r2SCAN with the coupling to phonons run on Sr2La (P4/nmm), spin-orbit: if heavy finished: Sommerfeld coefficient γ (r2SCAN, SOC-corrected where applicable) = 13.54 mJ/(mol K²)
PBEsol, with the gap widened to HSE06's run on wurtzite GaN (P63mc) finished: ε_∞ (scissor-corrected to the HSE06 gap) = 5.2, static dielectric constant ε_0 with a scissor correction to the HSE06 gap = 9.8
r2SCAN+rVV10 run on BiTeI (No. 166) finished: calculated band gap = 1.31 eV; vs expt.: BiTeI (P3m1): optical gap 0.45 eV (295 K, indirect edge, includes participating phonon energy, absorption edge)
HSE06 with spin-orbit coupling where it matters, over all directions run on ZnBe5Te6 (P3m1) finished: electron effective mass = 0.44 m_e
r2SCAN+U run on Ni4TaNb4Sb3O24 (No. 1) finished: E_form = -2.27 eV atom⁻¹
DFT (r2SCAN) run on ordered Ba0.5Sr0.5Ag2 (No. 191) finished: E_form = -0.28 eV atom⁻¹
r2SCAN+rVV10 run on InAsSe3 (Cm) finished: net magnetization = 0.00 μB/atom
DFT (r2SCAN) run on Cs2RbH3 (P-3m1) finished: volume = 26.2 Å3/atom
DD-r2SCANH run on Mg2Ti3O8 (No. 31) finished: calculated band gap = 5.25 eV
G0W0@r2SCAN run on rutile-type TaO2 finished: G0W0 band narrowing at the Fermi level (r2SCAN starting point) = 0.00 %, G0W0 occupied bandwidth (r2SCAN starting point) = 1.98 eV, Fermi-level renormalisation factor Z from single-shot GW on r²SCAN = 0.65
r2SCAN+rVV10 run on CsRbAgTaTe4 (No. 2) finished: K_0 = 17 GPa
DFT (r2SCAN) run on Pd6Ag5Zn (No. 71) finished: mass density = 10.89 g/cc, decomposition energy (negative if stable) = 24 meV/atom, energy of cohesion = 3.51 eV atom⁻¹, DOS at the Fermi level = 0.21 per eV per atom
Boltzmann equation in the hybrid HSE06 run on wurtzite BeO finished: ratio of coherences' conductivity κ_C to total lattice thermal conductivity at 300 K (Boltzmann equation, HSE06) = 0.00 %, κ_L,max/κ_L,min at 300 K (HSE06, BTE) = 1.01, lattice contribution to the thermal conductivity at 300 K, minimized over direction (Boltzmann equation, HSE06 hybrid functional) = 386.10 W/(m K), average fractional linewidth Γ/ω at T = 300 K from the HSE06 phonon BTE = 0.20 %, HSE06 lattice thermal conductivity κ_lat at 300 K, averaged over x, y and z = 388.93 W/(m K); vs expt.: thermal conductivity 250 W/(m K) (wurtzite, ceramic)
DFT (r2SCAN) run on CoBe2Si3 (No. 108) finished: E_form = 0.00 eV atom⁻¹
r2SCAN+U run on CuPdPt2O7 (No. 2) finished: net magnetization = 0.00 μB/atom
DFT (r2SCAN) run on Zr4Si7 (No. 115) finished: shear modulus G = 102 GPa, Young's modulus E = 243 GPa